formula  symmetry  functional  remark  ionic part of the EO coefficient r22 [pm/V]
hexagonal Ge₃O₉RbTa  P6̄c2  r2SCAN meta-GGA  signs depend on the cell's orientation  -0.67